DFT results

According to LAK, ordered Hf₀.₂₅Zr₀.₂₅Ti₀.₅O₂ (C2/m, #12) (+0.5% (100) biaxial strain) has a conduction-band effective mass of 1.02 m0. At the r2SCAN+rVV10 level, SnMoTe4 (P2/m) shows a density of states N(E) averaged over approximately EF ± 0.2 eV of 0.601 states/eV per atom.